Compound & Space group & System & Theory & Remark & Result \\
\hline
SiH$_{2}$F$_{2}$* → SiHF$_{2}$* + H* on the Si-terminated tetragonal WSi$_{2}$(112) surface & - & - & r2SCAN+rVV10//rev-vdW-DF2 & not checked against measurements & Δ$_{r}$E for separately adsorbed species -1.28 eV \\
beta-gallia & #12 & v$_{Ga}$–v$_{O}$ complex, in its lowest form at each charge & DD-r2SCAN & the supercell may bias an open shell's anisotropy; not checked against measurements & algebraically smallest eigenvalue of P$_{ij}$, the elastic dipole tensor, in the 0 charge state (positive if the crystal expands) -9.7 eV; intermediate eigenvalue of the elastic dipole tensor in charge state 0 (positive for lattice expansion) -5.9 eV; highest principal component of the elastic dipole tensor, P$_{max}$ (charge state 0, positive for expansion of the host) 2.1 eV \\
dissociation step *CCHCHCHC → *CHCHC + *CHC on the (0001) facet of Ru & - & - & optB88-vdW//rev-vdW-DF2 & not checked against measurements & Δ$_{r}$E for separately adsorbed species 0.71 eV \\
free-standing (100) slab of polar orthorhombic (Pca21) Hf$_{0.5}$Zr$_{0.5}$O$_{2}$ with 6 cation layers & - & polar axis c, Hf and Zr in alternate planes, with 2 H2O taken up on each face per 26 Å² cell & one-shot HSE06 on r2SCAN+rVV10 orbitals and geometries & not checked against measurements; sensitive to the arrangement of H; the k-mesh can miss a band edge & ionization energy at the positive polar face 6.95 eV; ionisation potential at the negatively polarised face 6.86 eV; electron affinity of the positive polar surface 1.13 eV; E$_{ea}$ (negatively polarised face) 1.05 eV; calculated E$_{g}$ (counting any surface states) 5.82 eV \\
otherwise clean Si(001)-2x1, the first atom's dimer partner being one P atom & - & reaction H* + H* → H2(g) (recombinative desorption) at neighbouring atoms of two dimers in one row (Si-H and Si-H), 2.36 nm² cell & r2SCAN+rVV10 & this method missed its lab check on barriers; a bare dimer is flat rather than buckled in some state & forward activation energy 2.26 eV; E$_{a}$,rev (from adsorbed products) 0.12 eV \\
*TiNI$_{3}$ → *TiNI$_{2}$ + *I on the N/Ti-terminated TiN(100) facet & - & - & harmonic transition-state theory on rev-vdW-DF2 & this method missed its lab check on barriers & log10(k$_{1}$/s⁻¹), forward step, T = 200 °C 9.1; log10(k$_{1}$/s⁻¹), forward step, T = 300 °C 9.7; log10(k$_{1}$/s⁻¹), forward step, T = 400 °C 10.1; common logarithm of the rate constant of the back reaction in s⁻¹ per site, at 300 °C and unit coverages 10.1 \\
bond scission of adsorbed CHNH$_{2}$ that gives NH$_{2}$* and CH* on the Si-terminated (110) surface of Mo$_{3}$Si & - & - & RPBE//rev-vdW-DF2 & not checked against measurements & Δ$_{r}$E for separately adsorbed species -0.36 eV \\
amorphous InGaZnO4 of low density (5.53 g/cm³) & - & O atom (bonded to 1 Ga and 2 Zn; 3.61 Å from the defect) at an O vacancy (charge +2; the missing O was bonded to 2 In and 1 Ga; nearest metals In at 2.1 Å, In at 2.5 Å, Ga at 2.6 Å, Ga at 3.2 Å and Zn at 3.6 Å) & r2SCAN & such values missed their lab check; a learned potential made the glass; includes a lasting rearrangement of the glass & nuclear quadrupole coupling constant C_Q of ¹⁷O 5.58 MHz; η (EFG) 0.41 \\
quartz (silicon dioxide) & #154 & Cr$_{Si}$, charge +1, spin 1/2, about C2 symmetry, nucleus: Si with 4 O at 1.59 to 1.67 Å, 3.17 Å from the atom with the most spin, mean of 2 alike & PBEsol on HSE06 geometries & the isotropic part lacks core polarization & isotropic hyperfine constant a(²⁹Si) -6.64 MHz; ²⁹Si anisotropic hyperfine parameter b (with A∥ = a + 2b) -0.93 MHz \\
gas-phase electron-impact dissociative ionization e + IrOCl$_{4}$ → IrOCl$_{3}$⁺ + Cl + 2e & - & - & B2GP-PLYP-D3(BJ)//ωB97X-D3(BJ) & not checked against measurements & reaction threshold energy from thermochemistry at 0 K 11.37 eV \\
HfO2 & Pca21 & vacancy of O next to a vacancy of O, charge +1, spin 1/2, on the O site with 3 Hf at a mean 2.10 Å and the O site with 4 Hf at a mean 2.18 Å, about C1 symmetry, nucleus: Hf with 6 O at 2.10 to 2.21 Å, with the most spin & r2SCAN on HSE06 geometries & the electron may be partly the host's own & ∫(ρ↑ − ρ↓) dV over the atom's Voronoi cell 0.216 electrons \\
gaseous SiH2(NEt2)2⁺ & - & doublet, cation of: bis(diethylamino)silane (BDEAS) & ωB97X-D3(BJ) & - & zero-point energy 8.143 eV \\